amorphous In2O3, O atom (neighbours In at 2.01 Å (which has 5 O), In at 2.08 Å (5 O), In at 2.09 Å (5 O); 2.44 Å from the defect) at an O vacancy (charge +2; the missing O was bonded to 3 In; nearest metals In at 2.1 Å, In at 2.2 Å, In at 2.4 Å, In at 2.8 Å and In at 3.3 Å), 1 eV smearing, energy calibration from the experimental ZnO peak position; r²SCAN with half a core hole (remark: such values missed their lab check; a learned potential made the glass); oxygen K-edge XAS onset (0.25 Mb cross-section threshold): 530.96 eV; normalized first moment of the O K-edge XAS spectrum over 528–548 eV: 538.37 eV; E_peak (O K-edge XAS, peak 1 of 5): 532.8 eV; E_peak (O K-edge XAS, 2nd of 5 peaks): 535.8 eV; O K-edge XANES peak position (peak 3 of 5): 539.2 eV; O K-edge XANES peak energy (peak 4 of 5): 541.2 eV
amorphous InZnO_x (In/Zn = 1/3), O atom (neighbours Zn at 1.92 Å (which has 4 O), Zn at 1.94 Å (5 O), In at 2.12 Å (5 O), In at 2.23 Å (6 O)), pristine, quenched model 7, 1 eV broadening, energies calibrated against the measured ZnO peak; LAK with a full core hole on r²SCAN geometries (remark: such values missed their lab check; a learned potential made the glass); oxygen K-edge XAS onset (0.25 Mb cross-section threshold): 532.06 eV; normalized first moment of the O K-edge XAS spectrum over 528–548 eV: 538.68 eV; E_peak (O K-edge XAS, peak 1 of 2): 534.6 eV; E_peak (O K-edge XAS, 2nd of 2 peaks): 537.7 eV
amorphous Ga-Zn oxide (Ga:Zn = 1:5), O atom (neighbours Zn at 1.95 Å (which has 4 O), Zn at 1.95 Å (4 O), Zn at 1.96 Å (4 O), Zn at 2.05 Å (4 O)), defect-free, quenched sample 4, 1 eV broadening, energy scale calibrated to ZnO's measured peak; r²SCAN with half a core hole (remark: such values missed their lab check; a learned potential made the glass); oxygen K-edge XAS onset (0.25 Mb cross-section threshold): 532.30 eV; normalized first moment of the O K-edge XAS spectrum over 528–548 eV: 538.81 eV; E_peak (O K-edge XAS, peak 1 of 2): 536.3 eV; E_peak (O K-edge XAS, 2nd of 2 peaks): 538.3 eV
amorphous In-Ga-Zn oxide (In:Ga:Zn = 2:3:1), O atom (of a hydroxyl; neighbours Ga at 1.96 Å (which has 5 O), Ga at 2.09 Å (5 O), In at 2.19 Å (6 O); H at 0.989 Å; 0.99 Å from the defect) at interstitial H (charge +1; as a hydroxyl; nearest metals Ga at 2.6 Å, Ga at 2.6 Å, In at 2.7 Å, Zn at 2.8 Å and Ga at 2.8 Å), 1 eV broadening, energy scale calibrated to ZnO's measured peak; LAK with a full core hole on r²SCAN geometries (remark: such values missed their lab check; a learned potential made the glass; includes a lasting rearrangement of the glass); oxygen K-edge XAS onset (0.25 Mb cross-section threshold): 534.07 eV; normalized first moment of the O K-edge XAS spectrum over 528–548 eV: 540.17 eV; E_peak (O K-edge XAS, peak 1 of 3): 535.6 eV; E_peak (O K-edge XAS, 2nd of 3 peaks): 537.8 eV; O K-edge XANES peak position (peak 3 of 3): 541.4 eV
amorphous InGaZnO4 generated with a cooling rate of 270 K/ps, O atom (of a hydroxyl; neighbours Ga at 1.88 Å (which has 4 O), In at 2.24 Å (6 O), Zn at 2.25 Å (5 O); H at 1.001 Å; 1.0 Å from the defect) at interstitial H (charge +1; as a hydroxyl; nearest metals Ga at 2.3 Å, Ga at 2.7 Å, Zn at 2.7 Å, In at 2.8 Å and Zn at 3.0 Å), 1 eV smearing, energy calibration from the experimental ZnO peak position; r²SCAN with a full core hole (remark: such values missed their lab check; a learned potential made the glass); oxygen K-edge XAS onset (0.25 Mb cross-section threshold): 533.78 eV; normalized first moment of the O K-edge XAS spectrum over 528–548 eV: 539.57 eV; E_peak (O K-edge XAS, peak 1 of 3): 535.8 eV; E_peak (O K-edge XAS, 2nd of 3 peaks): 538.5 eV; O K-edge XANES peak position (peak 3 of 3): 541.4 eV
a-InGaZnO (In:Ga:Zn = 1:1:4), O atom (of a hydroxyl; neighbours Zn at 2.03 Å (which has 5 O), Zn at 2.06 Å (4 O), In at 2.33 Å (6 O); H at 0.997 Å; 1.0 Å from the defect) at interstitial H (charge +1; as a hydroxyl; nearest metals Zn at 2.4 Å, In at 2.5 Å, Zn at 2.5 Å, In at 2.6 Å and Zn at 2.7 Å), 1 eV smearing, energy calibration from the experimental ZnO peak position; r²SCAN with a full core hole (remark: such values missed their lab check; a learned potential made the glass; includes a lasting rearrangement of the glass); oxygen K-edge XAS onset (0.25 Mb cross-section threshold): 533.35 eV; normalized first moment of the O K-edge XAS spectrum over 528–548 eV: 539.31 eV; E_peak of the O K-edge absorption (single peak): 538.4 eV
amorphous InGaO_x (In/Ga = 1/1), O atom (neighbours Ga at 1.88 Å (which has 4 O), In at 2.08 Å (5 O), In at 2.18 Å (5 O)), pristine, quenched model 6, 1 eV broadening, energies calibrated against the measured ZnO peak; r²SCAN with half a core hole (remark: such values missed their lab check; a learned potential made the glass); oxygen K-edge XAS onset (0.25 Mb cross-section threshold): 532.21 eV; normalized first moment of the O K-edge XAS spectrum over 528–548 eV: 538.70 eV; E_peak (O K-edge XAS, peak 1 of 3): 534.0 eV; E_peak (O K-edge XAS, 2nd of 3 peaks): 536.4 eV; O K-edge XANES peak position (peak 3 of 3): 539.2 eV
amorphous GaZnO_x (Ga/Zn = 2/1), O atom (neighbours Ga at 1.83 Å (which has 4 O), Ga at 1.86 Å (4 O), Ga at 1.89 Å (4 O)), pristine, quenched model 2, 1 eV broadening, energies calibrated against the measured ZnO peak; LAK with a full core hole on r²SCAN geometries (remark: such values missed their lab check; a learned potential made the glass); oxygen K-edge XAS onset (0.25 Mb cross-section threshold): 533.23 eV; normalized first moment of the O K-edge XAS spectrum over 528–548 eV: 538.97 eV; E_peak of the O K-edge absorption (single peak): 537.2 eV
a-InGaZnO (In:Ga:Zn = 2:1:3), O atom (of a hydroxyl; neighbours Zn at 2.00 Å (which has 4 O), Zn at 2.04 Å (4 O), In at 2.46 Å (6 O); H at 0.995 Å; 1.0 Å from the defect) at interstitial H (charge +1; as a hydroxyl; nearest metals Zn at 2.5 Å, Zn at 2.5 Å, Zn at 2.6 Å, In at 2.7 Å and In at 3.2 Å), 1 eV smearing, energy calibration from the experimental ZnO peak position; LAK with a full core hole on r²SCAN geometries (remark: such values missed their lab check; a learned potential made the glass; includes a lasting rearrangement of the glass); oxygen K-edge XAS onset (0.25 Mb cross-section threshold): 533.53 eV; normalized first moment of the O K-edge XAS spectrum over 528–548 eV: 539.17 eV; E_peak (O K-edge XAS, peak 1 of 2): 535.8 eV; E_peak (O K-edge XAS, 2nd of 2 peaks): 539.1 eV
a-InGaZnO (In:Ga:Zn = 1:3:6), O atom (neighbours Zn at 1.97 Å (which has 4 O), Ga at 2.02 Å (5 O), Zn at 2.10 Å (5 O), In at 2.16 Å (6 O)), pristine, quenched model 5, 1 eV broadening, energies calibrated against the measured ZnO peak; LAK with a full core hole on r²SCAN geometries (remark: such values missed their lab check; a learned potential made the glass); oxygen K-edge XAS onset (0.25 Mb cross-section threshold): 531.64 eV; normalized first moment of the O K-edge XAS spectrum over 528–548 eV: 538.65 eV; E_peak (O K-edge XAS, peak 1 of 2): 534.3 eV; E_peak (O K-edge XAS, 2nd of 2 peaks): 538.9 eV
amorphous InZnO_x (In/Zn = 2/1), O atom (neighbours Zn at 2.05 Å (which has 4 O), In at 2.14 Å (5 O), In at 2.23 Å (6 O), In at 2.25 Å (5 O)), pristine, quenched model 2, 1 eV broadening, energies calibrated against the measured ZnO peak; r²SCAN with half a core hole (remark: such values missed their lab check; a learned potential made the glass); oxygen K-edge XAS onset (0.25 Mb cross-section threshold): 531.58 eV; normalized first moment of the O K-edge XAS spectrum over 528–548 eV: 538.01 eV; E_peak (O K-edge XAS, peak 1 of 2): 534.0 eV; E_peak (O K-edge XAS, 2nd of 2 peaks): 541.6 eV
amorphous InGaO_x (In/Ga = 1/5), O atom (neighbours Ga at 1.78 Å (which has 4 O), Ga at 1.79 Å (4 O); 3.26 Å from the defect) at an O vacancy (charge 0; the missing O was bonded to 1 In and 2 Ga; nearest metals Ga at 1.4 Å, In at 2.0 Å, Ga at 2.7 Å, Ga at 2.9 Å and Ga at 3.3 Å), 1 eV smearing, energy calibration from the experimental ZnO peak position; r²SCAN with a full core hole (remark: such values missed their lab check; a learned potential made the glass); oxygen K-edge XAS onset (0.25 Mb cross-section threshold): 531.38 eV; normalized first moment of the O K-edge XAS spectrum over 528–548 eV: 538.61 eV; E_peak (O K-edge XAS, peak 1 of 2): 534.8 eV; E_peak (O K-edge XAS, 2nd of 2 peaks): 541.8 eV
a-InGaZnO (In:Ga:Zn = 3:2:1), O atom (neighbours Ga at 1.83 Å (which has 4 O), Zn at 2.12 Å (5 O), In at 2.19 Å (5 O), Zn at 2.21 Å (5 O)), pristine, quenched model 8, 1 eV broadening, energies calibrated against the measured ZnO peak; r²SCAN with half a core hole (remark: such values missed their lab check; a learned potential made the glass); oxygen K-edge XAS onset (0.25 Mb cross-section threshold): 532.32 eV; normalized first moment of the O K-edge XAS spectrum over 528–548 eV: 538.75 eV; E_peak (O K-edge XAS, peak 1 of 2): 534.6 eV; E_peak (O K-edge XAS, 2nd of 2 peaks): 542.5 eV
amorphous GaZnO_x (Ga/Zn = 5/1), O atom (neighbours Ga at 1.86 Å (which has 4 O), Ga at 1.86 Å (4 O), Ga at 1.95 Å (5 O)), defect-free quenched model 4 in its rearranged, lower-energy state, convolved with a 1 eV broadening function, energy axis calibrated on the observed ZnO peak; LAK with a full core hole on r²SCAN geometries (remark: such values missed their lab check; a learned potential made the glass); oxygen K-edge XAS onset (0.25 Mb cross-section threshold): 532.72 eV; normalized first moment of the O K-edge XAS spectrum over 528–548 eV: 538.83 eV; E_peak (O K-edge XAS, peak 1 of 5): 534.1 eV; E_peak (O K-edge XAS, 2nd of 5 peaks): 537.2 eV; O K-edge XANES peak position (peak 3 of 5): 538.7 eV; O K-edge XANES peak energy (peak 4 of 5): 543.6 eV
a-InGaZnO (In:Ga:Zn = 2:2:1), O atom (neighbours In at 2.04 Å (which has 5 O), In at 2.09 Å (5 O), Zn at 2.31 Å (6 O), In at 2.37 Å (6 O)), pristine, quenched model 6, 1 eV broadening, energies calibrated against the measured ZnO peak; r²SCAN with a full core hole (remark: such values missed their lab check; a learned potential made the glass); oxygen K-edge XAS onset (0.25 Mb cross-section threshold): 531.06 eV; normalized first moment of the O K-edge XAS spectrum over 528–548 eV: 538.32 eV; E_peak (O K-edge XAS, peak 1 of 4): 532.1 eV; E_peak (O K-edge XAS, 2nd of 4 peaks): 533.8 eV; O K-edge XANES peak position (peak 3 of 4): 538.1 eV; O K-edge XANES peak energy (peak 4 of 4): 543.2 eV
amorphous In-Ga oxide (In:Ga = 2:1), O atom (neighbours Ga at 2.03 Å (which has 6 O), In at 2.06 Å (6 O), In at 2.14 Å (6 O), In at 2.65 Å (6 O)), defect-free, quenched sample 3, 1 eV broadening, energy scale calibrated to ZnO's measured peak; LAK with a full core hole on r²SCAN geometries (remark: such values missed their lab check; a learned potential made the glass); oxygen K-edge XAS onset (0.25 Mb cross-section threshold): 531.46 eV; normalized first moment of the O K-edge XAS spectrum over 528–548 eV: 538.27 eV; E_peak (O K-edge XAS, peak 1 of 3): 533.2 eV; E_peak (O K-edge XAS, 2nd of 3 peaks): 535.4 eV; O K-edge XANES peak position (peak 3 of 3): 537.5 eV
amorphous In-Ga-Zn oxide (In:Ga:Zn = 1:2:1), O atom (of a hydroxyl; neighbours Ga at 1.95 Å (which has 5 O), Zn at 1.97 Å (4 O); H at 0.990 Å; 0.99 Å from the defect) at interstitial H (charge +1; as a hydroxyl; nearest metals Zn at 2.2 Å, Zn at 2.6 Å, Ga at 2.7 Å, Ga at 2.8 Å and In at 2.9 Å), 1 eV broadening, energy scale calibrated to ZnO's measured peak; r²SCAN with a full core hole (remark: such values missed their lab check; a learned potential made the glass); oxygen K-edge XAS onset (0.25 Mb cross-section threshold): 533.82 eV; normalized first moment of the O K-edge XAS spectrum over 528–548 eV: 539.68 eV; E_peak (O K-edge XAS, peak 1 of 2): 536.4 eV; E_peak (O K-edge XAS, 2nd of 2 peaks): 539.7 eV
amorphous InGaO_x (In/Ga = 1/2), O atom (neighbours Ga at 1.82 Å (which has 4 O), In at 2.13 Å (5 O), In at 2.15 Å (6 O)), pristine, quenched model 2, 1 eV broadening, energies calibrated against the measured ZnO peak; r²SCAN with half a core hole (remark: such values missed their lab check; a learned potential made the glass); oxygen K-edge XAS onset (0.25 Mb cross-section threshold): 531.93 eV; normalized first moment of the O K-edge XAS spectrum over 528–548 eV: 538.86 eV; E_peak (O K-edge XAS, peak 1 of 2): 533.6 eV; E_peak (O K-edge XAS, 2nd of 2 peaks): 540.2 eV
a-InGaZnO (In:Ga:Zn = 1:1:2), O atom (neighbours Ga at 1.84 Å (which has 4 O), Ga at 1.88 Å (4 O), Zn at 1.95 Å (4 O)), pristine, quenched model 7, 1 eV broadening, energies calibrated against the measured ZnO peak; r²SCAN with a full core hole (remark: such values missed their lab check; a learned potential made the glass); oxygen K-edge XAS onset (0.25 Mb cross-section threshold): 532.46 eV; normalized first moment of the O K-edge XAS spectrum over 528–548 eV: 538.74 eV; E_peak (O K-edge XAS, peak 1 of 3): 534.6 eV; E_peak (O K-edge XAS, 2nd of 3 peaks): 537.6 eV; O K-edge XANES peak position (peak 3 of 3): 540.9 eV
a-InGaZnO (In:Ga:Zn = 4:1:1), O atom (neighbours Zn at 1.98 Å (which has 5 O), In at 2.06 Å (5 O), In at 2.11 Å (5 O)), defect-free quenched model 7 in its rearranged, lower-energy state, convolved with a 1 eV broadening function, energy axis calibrated on the observed ZnO peak; r²SCAN with half a core hole (remark: such values missed their lab check; a learned potential made the glass); oxygen K-edge XAS onset (0.25 Mb cross-section threshold): 531.13 eV; normalized first moment of the O K-edge XAS spectrum over 528–548 eV: 538.47 eV; E_peak (O K-edge XAS, peak 1 of 3): 534.4 eV; E_peak (O K-edge XAS, 2nd of 3 peaks): 537.5 eV; O K-edge XANES peak position (peak 3 of 3): 543.9 eV
amorphous In-Ga-Zn oxide (In:Ga:Zn = 2:1:2), O atom (neighbours Zn at 1.96 Å (which has 5 O), Zn at 1.99 Å (5 O), In at 2.11 Å (6 O), In at 2.25 Å (6 O)), defect-free, quenched sample 7, 1 eV broadening, energy scale calibrated to ZnO's measured peak; r²SCAN with half a core hole (remark: such values missed their lab check; a learned potential made the glass); oxygen K-edge XAS onset (0.25 Mb cross-section threshold): 531.77 eV; normalized first moment of the O K-edge XAS spectrum over 528–548 eV: 539.04 eV; E_peak (O K-edge XAS, peak 1 of 4): 533.3 eV; E_peak (O K-edge XAS, 2nd of 4 peaks): 536.5 eV; O K-edge XANES peak position (peak 3 of 4): 540.0 eV; O K-edge XANES peak energy (peak 4 of 4): 545.6 eV
amorphous InGaO_x (In/Ga = 3/1), O atom (neighbours In at 2.06 Å (which has 6 O), In at 2.06 Å (5 O), In at 2.17 Å (6 O)), pristine, quenched model 8, 1 eV broadening, energies calibrated against the measured ZnO peak; r²SCAN with a full core hole (remark: such values missed their lab check; a learned potential made the glass); oxygen K-edge XAS onset (0.25 Mb cross-section threshold): 531.32 eV; normalized first moment of the O K-edge XAS spectrum over 528–548 eV: 538.46 eV; E_peak (O K-edge XAS, peak 1 of 2): 533.2 eV; E_peak (O K-edge XAS, 2nd of 2 peaks): 539.3 eV
amorphous Ga2O3, O atom (neighbours Ga at 1.81 Å (which has 4 O), Ga at 1.86 Å (5 O), Ga at 2.15 Å (5 O)), defect-free, quenched sample 6, 1 eV broadening, energy scale calibrated to ZnO's measured peak; LAK with a full core hole on r²SCAN geometries (remark: such values missed their lab check; a learned potential made the glass); oxygen K-edge XAS onset (0.25 Mb cross-section threshold): 532.35 eV; normalized first moment of the O K-edge XAS spectrum over 528–548 eV: 538.87 eV; E_peak (O K-edge XAS, peak 1 of 4): 534.0 eV; E_peak (O K-edge XAS, 2nd of 4 peaks): 538.2 eV; O K-edge XANES peak position (peak 3 of 4): 539.9 eV; O K-edge XANES peak energy (peak 4 of 4): 546.3 eV
a-InGaZnO (In:Ga:Zn = 5:1:6), O atom (neighbours Zn at 1.91 Å (which has 4 O), Zn at 1.97 Å (5 O), Zn at 2.05 Å (5 O), In at 2.06 Å (5 O)), pristine, quenched model 5, 1 eV broadening, energies calibrated against the measured ZnO peak; LAK with a full core hole on r²SCAN geometries (remark: such values missed their lab check; a learned potential made the glass); oxygen K-edge XAS onset (0.25 Mb cross-section threshold): 531.87 eV; normalized first moment of the O K-edge XAS spectrum over 528–548 eV: 538.66 eV; E_peak (O K-edge XAS, peak 1 of 2): 535.3 eV; E_peak (O K-edge XAS, 2nd of 2 peaks): 537.3 eV
amorphous InZnO_x (In/Zn = 5/1), O atom (neighbours In at 2.05 Å (which has 5 O), In at 2.06 Å (5 O), In at 2.14 Å (5 O)), pristine, quenched model 2, 1 eV broadening, energies calibrated against the measured ZnO peak; LAK with a full core hole on r²SCAN geometries (remark: such values missed their lab check; a learned potential made the glass); oxygen K-edge XAS onset (0.25 Mb cross-section threshold): 531.21 eV; normalized first moment of the O K-edge XAS spectrum over 528–548 eV: 538.28 eV; E_peak (O K-edge XAS, peak 1 of 4): 533.0 eV; E_peak (O K-edge XAS, 2nd of 4 peaks): 536.3 eV; O K-edge XANES peak position (peak 3 of 4): 541.4 eV; O K-edge XANES peak energy (peak 4 of 4): 543.7 eV
amorphous Ga-Zn oxide (Ga:Zn = 1:2), O atom (of a hydroxyl; neighbours Ga at 1.91 Å (which has 4 O), Zn at 2.02 Å (4 O); H at 0.984 Å; 0.98 Å from the defect) at interstitial H (charge +1; as a hydroxyl; nearest metals Ga at 2.5 Å, Zn at 2.5 Å, Zn at 2.8 Å, Ga at 3.0 Å and Zn at 3.3 Å), 1 eV broadening, energy scale calibrated to ZnO's measured peak; r²SCAN with a full core hole (remark: such values missed their lab check; a learned potential made the glass; includes a lasting rearrangement of the glass); oxygen K-edge XAS onset (0.25 Mb cross-section threshold): 533.79 eV; normalized first moment of the O K-edge XAS spectrum over 528–548 eV: 539.38 eV; E_peak (O K-edge XAS, peak 1 of 3): 536.0 eV; E_peak (O K-edge XAS, 2nd of 3 peaks): 538.6 eV; O K-edge XANES peak position (peak 3 of 3): 546.2 eV
a-InGaZnO (In:Ga:Zn = 2:1:1), O atom (of a hydroxyl; neighbours In at 2.20 Å (which has 5 O), Zn at 2.27 Å (4 O), In at 2.49 Å (6 O); H at 0.977 Å; 0.98 Å from the defect) at interstitial H (charge +1; as a hydroxyl; nearest metals Zn at 2.6 Å, In at 2.6 Å, In at 2.6 Å, Zn at 3.0 Å and Ga at 3.0 Å), 1 eV smearing, energy calibration from the experimental ZnO peak position; r²SCAN with half a core hole (remark: such values missed their lab check; a learned potential made the glass); oxygen K-edge XAS onset (0.25 Mb cross-section threshold): 532.63 eV; normalized first moment of the O K-edge XAS spectrum over 528–548 eV: 539.36 eV; E_peak of the O K-edge absorption (single peak): 538.1 eV
a-InGaZnO (In:Ga:Zn = 1:3:2), O atom (neighbours Ga at 1.90 Å (which has 4 O), Zn at 2.10 Å (4 O), In at 2.22 Å (5 O), In at 2.26 Å (6 O); 2.76 Å from the defect) at an O vacancy (charge +2; the missing O was bonded to 2 In, 1 Ga and 1 Zn; nearest metals Zn at 2.2 Å, In at 2.3 Å, In at 2.3 Å, Ga at 2.9 Å and Ga at 3.2 Å), 1 eV smearing, energy calibration from the experimental ZnO peak position; r²SCAN with half a core hole (remark: such values missed their lab check; a learned potential made the glass); oxygen K-edge XAS onset (0.25 Mb cross-section threshold): 531.46 eV; normalized first moment of the O K-edge XAS spectrum over 528–548 eV: 538.61 eV; E_peak (O K-edge XAS, peak 1 of 4): 534.6 eV; E_peak (O K-edge XAS, 2nd of 4 peaks): 538.6 eV; O K-edge XANES peak position (peak 3 of 4): 541.2 eV; O K-edge XANES peak energy (peak 4 of 4): 543.6 eV
amorphous InZnO_x (In/Zn = 1/1), O atom (neighbours Zn at 1.95 Å (which has 4 O), Zn at 1.98 Å (4 O), In at 2.17 Å (5 O), In at 2.21 Å (6 O)), pristine, quenched model 7, 1 eV broadening, energies calibrated against the measured ZnO peak; r²SCAN with a full core hole (remark: such values missed their lab check; a learned potential made the glass); oxygen K-edge XAS onset (0.25 Mb cross-section threshold): 531.74 eV; normalized first moment of the O K-edge XAS spectrum over 528–548 eV: 538.32 eV; E_peak (O K-edge XAS, peak 1 of 2): 533.9 eV; E_peak (O K-edge XAS, 2nd of 2 peaks): 537.4 eV
a-InGaZnO (In:Ga:Zn = 1:4:1), O atom (neighbours Ga at 1.80 Å (which has 3 O), Ga at 1.95 Å (5 O), Zn at 1.95 Å (4 O); 2.7 Å from the defect) at an O vacancy (charge +2; the missing O was bonded to 1 In, 1 Ga and 1 Zn; nearest metals Ga at 2.4 Å, Zn at 2.6 Å, In at 2.6 Å, Ga at 2.8 Å and Ga at 2.9 Å), 1 eV smearing, energy calibration from the experimental ZnO peak position; LAK with a full core hole on r²SCAN geometries (remark: such values missed their lab check; a learned potential made the glass); oxygen K-edge XAS onset (0.25 Mb cross-section threshold): 531.13 eV; normalized first moment of the O K-edge XAS spectrum over 528–548 eV: 538.65 eV; E_peak (O K-edge XAS, peak 1 of 5): 531.5 eV; E_peak (O K-edge XAS, 2nd of 5 peaks): 533.1 eV; O K-edge XANES peak position (peak 3 of 5): 535.2 eV; O K-edge XANES peak energy (peak 4 of 5): 539.0 eV
a-InGaZnO (In:Ga:Zn = 4:2:3), O atom (of those within 4 Å) whose 1s level changes most at an O vacancy (charge +2); r²SCAN with a full core hole (remark: such values missed their lab check; a learned potential made the glass; some sites aren't minima in HSE06; some sites include a lasting rearrangement of the glass); O K-edge XAS onset energy averaged over 24 sites (at a cross section of 0.25 Mb, broadened by 1 eV, aligned to the experimental ZnO peak): 531.76 eV; minimum O K-edge absorption onset over 24 sites (cross-section threshold 0.25 Mb, 1 eV broadening, calibrated to the measured ZnO peak): 530.60 eV; 24-site maximum of the O K-shell photoabsorption threshold Eth (0.25 Mb crossing, 1 eV smearing, calibrated to the experimental ZnO peak position): 533.19 eV; standard deviation (1σ) of the O K-edge absorption onset over 24 sites: 0.73 eV; onset energy E_onset of the O K absorption edge at 0.25 Mb (average of the 5 sites with a first coordination shell of 2 In, 1 Ga and 1 Zn, 1 eV broadening, calibrated against the measured ZnO peak): 531.86 eV; arithmetic mean of the oxygen K-edge onsets of the 3 sites whose bonding environment is 3 In (defined at 0.25 Mb, 1 eV spectral broadening, energy axis calibrated with the measured ZnO peak): 531.24 eV
amorphous GaZnO_x (Ga/Zn = 1/1), O atom (neighbours Ga at 1.85 Å (which has 4 O), Zn at 1.93 Å (4 O), Zn at 2.09 Å (3 O), Zn at 2.13 Å (3 O); 3.22 Å from the defect) at an O vacancy (charge 0; the missing O was bonded to 1 Ga and 3 Zn; nearest metals Zn at 1.5 Å, Zn at 1.6 Å, Zn at 1.9 Å, Ga at 1.9 Å and Zn at 3.7 Å), 1 eV smearing, energy calibration from the experimental ZnO peak position; r²SCAN with half a core hole (remark: such values missed their lab check; a learned potential made the glass); oxygen K-edge XAS onset (0.25 Mb cross-section threshold): 532.07 eV; normalized first moment of the O K-edge XAS spectrum over 528–548 eV: 539.21 eV; E_peak (O K-edge XAS, peak 1 of 3): 534.1 eV; E_peak (O K-edge XAS, 2nd of 3 peaks): 538.2 eV; O K-edge XANES peak position (peak 3 of 3): 542.6 eV